Calculated properties

Within DFT (r2SCAN), an interstitial Be atom (Be_i) in 4H-SiC (at the global minimum of its migration energy profile) (remark: not checked against measurements) is found to have a lowest principal value of the defect elastic dipole, q = +2, Fermi energy at the valence-band maximum (expansion positive) of -1.5 eV, a middle of the three eigenvalues of the elastic dipole P, charge state q = +2, Fermi level pinned at the VBM, P > 0 for expansion of 7.6 eV and a highest elastic dipole principal value for the defect with charge +2, Fermi level at the top of the valence band (expansion positive) of 7.6 eV. A P atom occupying a N lattice site (PN) in beta-Si3N4 (ground-state structure at each charge state q) was studied in hybrid DFT (HSE06) (remark: not checked against measurements), where its lowest principal value of the defect elastic dipole, q = +2, Fermi energy at the valence-band maximum (expansion positive) equals -0.9 eV, its middle of the three eigenvalues of the elastic dipole P, charge state q = +2, Fermi level pinned at the VBM, P > 0 for expansion equals 29.6 eV and its highest elastic dipole principal value for the defect with charge +2, Fermi level at the top of the valence band (expansion positive) equals 29.6 eV. Within DFT (r2SCAN), an interstitial W atom (W_i) in wurtzite GaN (space group P63mc, #186) (ground-state structure at each charge state q) (remark: not checked against measurements) is found to have a lowest principal value of the defect elastic dipole, q = +4, Fermi energy at the valence-band maximum (expansion positive) of 17.5 eV, a middle of the three eigenvalues of the elastic dipole P, charge state q = +4, Fermi level pinned at the VBM, P > 0 for expansion of 34.3 eV and a highest elastic dipole principal value for the defect with charge +4, Fermi level at the top of the valence band (expansion positive) of 35.6 eV. Within hybrid DFT (HSE06), O on As's site next to interstitial H in zinc-blende GaAs (space group F-43m) (in its lowest form at each charge) is found to have a lowest principal value of the force dipole tensor at defect charge q = 0 (positive when it dilates the crystal) of -12.0 eV, a second-largest principal component of the elastic dipole tensor for charge state 0 (positive if the defect expands the lattice) of -12.0 eV and a maximum eigenvalue of the elastic dipole tensor Pij for q = 0 (positive = expansive) of 6.6 eV. The F–Ti complex (FO–TiHf) in ferroelectric orthorhombic HfO2 (ground-state structure at each charge state q) was studied in hybrid DFT (HSE06) (remark: the supercell may bias an open shell's anisotropy; not checked against measurements), where its lowest principal value of the defect elastic dipole, q = -1, Fermi energy at the valence-band maximum (expansion positive) equals 0.4 eV, its middle of the three eigenvalues of the elastic dipole P, charge state q = -1, Fermi level pinned at the VBM, P > 0 for expansion equals 3.9 eV and its highest elastic dipole principal value for the defect with charge -1, Fermi level at the top of the valence band (expansion positive) equals 7.7 eV. Within DFT (r2SCAN), substitutional Cr (CrTi) in hcp Ti (remark: the same calculation in PBEsol missed its lab check) is found to have a P_min, lowest principal value of the elastic dipole tensor Pij (P > 0 for expansion) of -1.6 eV, a P2, elastic dipole tensor eigenvalue with P1 ≤ P2 ≤ P3 (positive for expansion) of -1.2 eV and a largest principal value of the elastic dipole tensor (positive for lattice expansion) of -1.2 eV. The B–F complex (B_Si–F_i) in diamond cubic Si (ground-state structure at each charge state q) was studied in DFT (r2SCAN), where its lowest principal value of the force dipole tensor at defect charge q = 0 (positive when it dilates the crystal) equals -7.7 eV, its second-largest principal component of the elastic dipole tensor for charge state 0 (positive if the defect expands the lattice) equals -7.0 eV and its maximum eigenvalue of the elastic dipole tensor Pij for q = 0 (positive = expansive) equals 5.7 eV. The Hf–Li complex (HfIn–LiZn) in monoclinic indium gallium zinc oxide (InGaZnO4) (space group P2/m, #10) (ordered cation arrangement, most stable geometry at each charge q) was studied in hybrid DFT (HSE06) (remark: the supercell may bias an open shell's anisotropy; not checked against measurements), where its lowest principal value of the defect elastic dipole, q = +1, Fermi energy at the valence-band maximum (expansion positive) equals -2.8 eV, its middle of the three eigenvalues of the elastic dipole P, charge state q = +1, Fermi level pinned at the VBM, P > 0 for expansion equals -0.8 eV and its highest elastic dipole principal value for the defect with charge +1, Fermi level at the top of the valence band (expansion positive) equals 0.2 eV.